Computed values

In the lab, WO3 (phase not stated) shows a band gap of 2.6 eV (direct). When WO3 in P21/c is calculated with r2SCAN, the r2SCAN gap without SOC is 2.22 eV.